Task: estimate the r2SCAN meta-GGA result for TbNiAl in P-62m.
Answer: ΔE$_{f}$ -0.61 eV atom⁻¹

Q: What does r2SCAN meta-GGA give for BaO$_{5}$Ra$_{2}$Zr in P4/nmm, no. 129?
A: The ΔE$_{f}$ is -3.14 eV atom⁻¹.

Task: estimate the r2SCAN meta-GGA result for NdAg₂Si₂ in I4/mmm.
Answer: ΔE$_{f}$ -0.47 eV atom⁻¹

Q: What does r2SCAN meta-GGA give for hexagonal NiSe in P63/mmc?
A: The ΔE$_{f}$ is -0.35 eV atom⁻¹.
In experiments on NiSe (phase not stated), the formation enthalpy is -14.7 kcal/mol (precipitated).

Q: What does r2SCAN meta-GGA give for CoNi$_{2}$V in I4/mmm, no. 139?
A: The ΔE$_{f}$ is -0.14 eV atom⁻¹.

Q: What does r2SCAN meta-GGA give for MgNb$_{4}$SiSn$_{2}$ in I4/mcm, no. 140?
A: The ΔE$_{f}$ is -0.33 eV atom⁻¹.

Q: What does r2SCAN+rVV10 give for AlLi$_{3}$S$_{4}$Sr in P2$_{1}$/m, no. 11?
A: The ΔE$_{f}$ is -1.64 eV atom⁻¹.

Task: estimate the r2SCAN meta-GGA result for ScMo2CN2 in P63/mmc.
Answer: ΔE$_{f}$ -0.97 eV atom⁻¹

Task: estimate the r2SCAN+rVV10 result for PdWZr$_{2}$ in Fm$\bar{3}$m, no. 225 (spin-restricted).
Answer: ΔE$_{f}$ -0.21 eV atom⁻¹

Task: estimate the r2SCAN meta-GGA result for cubic perovskite F$_{3}$LiSr.
Answer: ΔE$_{f}$ -3.77 eV atom⁻¹

Task: estimate the r2SCAN meta-GGA result for SrY4S5 in I4/mmm.
Answer: ΔE$_{f}$ -2.26 eV atom⁻¹

Task: estimate the r2SCAN meta-GGA result for LuRhPd2 in P4/mmm.
Answer: ΔE$_{f}$ -0.74 eV atom⁻¹

Q: What does r2SCAN meta-GGA give for Ge4TeS3 in R3?
A: The ΔE$_{f}$ is -0.15 eV atom⁻¹.

Q: What does r2SCAN+rVV10 give for Rh$_{7}$Si$_{6}$Te$_{8}$ in P2$_{1}$/c, no. 14?
A: The ΔE$_{f}$ is -0.54 eV atom⁻¹.

Q: What does r2SCAN meta-GGA give for B$_{4}$HfOs$_{3}$ in P6$_{3}$/m, no. 176?
A: The ΔE$_{f}$ is -0.40 eV atom⁻¹.

Q: What does r2SCAN meta-GGA give for LaRh6Si4 in P-6m2?
A: The ΔE$_{f}$ is -1.03 eV atom⁻¹.